Hf2CSn MAX phase [P63/mmc], S substituting for C, 1 in 8 by DFT-PBE (remark: doubtful) -> density of states within about 0.4 eV of the Fermi level 0.322 states/eV per atom
FeSi-type rhodium monosilicide, Sb substitutional on Si (Sb_Si), substituted fraction x = 1/16 by DFT (LDA) (remark: doubtful: it includes the strain energy of another functional's geometry) -> substitution energy 1.9 eV